{"compound": "hexagonal In2ScAlO6", "space_group": "P-6m2", "method": "DFT (PBE)", "volume [Å3/atom]": 12.3}